Simulation summary

PBEsol ΔSCF on r2SCAN+rVV10 geometries gives a C atom (bonded to 3 H and Ga, and to Hf of the surface) of intact adsorbed GaMe3 on clean m-HfO2(001) (coverage = 0.95/nm2) (remark: not checked against measurements; the surface is metastable, as it has a lower form) a ΔBE(C 1s) vs. C bonded to 3 H and Ga in GaMe3(g) of -0.63 eV.
PBEsol ΔSCF on r2SCAN+rVV10 geometries gives a C atom (bonded to 3 H and N; one of 4 alike) of intact adsorbed SiMe2(NMe2)2 on F-covered α-cristobalite SiO2(101) (F coverage = 4.9 nm⁻²) (coverage = 0.61/nm2) (remark: not checked against measurements) a C 1s core-level shift with respect to C bound to 3 H and N in gaseous bis(dimethylamino)dimethylsilane of 0.79 eV.
HSE06 ΔSCF on r2SCAN+rVV10 geometries predicts that a C atom (in a molecule with no bond to the surface; bonded to N and 3 C; one of 2 alike) of intact adsorbed Mo(NtBu)2(NMe2)2 on hydroxylated α-Al2O3(0001) surface with 15.3 bridging OH groups per nm² (coverage = 0.73/nm2) (remark: not checked against measurements) has a core-level C 1s binding-energy shift (relative to C bonded to N and 3 C in gaseous Mo(NtBu)2(NMe2)2) of -0.63 eV.
r2SCAN ΔSCF on r2SCAN+rVV10 geometries predicts that a C atom (bonded to 3 C and Hf) of intact adsorbed Hf(MeCp)2Me(OMe) on Ru(0001) (clean surface) (coverage = 0.63/nm2) (remark: not checked against measurements; partly dissociated, with a bond stretched by over 18%; at best metastable, as a reacted form is lower) has a core-level C 1s binding-energy shift (relative to C bonded to 3 C and Hf in gaseous Hf(MeCp)2Me(OMe), after adding the adsorbate-free surface's work function) of -0.11 eV, an initial-state part of the C 1s shift (relative to C bonded to 3 C and Hf in gaseous Hf(MeCp)2Me(OMe), after adding the adsorbate-free surface's work function) of 1.97 eV and a final-state (screening) part of the C 1s shift (relative to C bonded to 3 C and Hf in gaseous Hf(MeCp)2Me(OMe), after adding the adsorbate-free surface's work function) of -2.08 eV.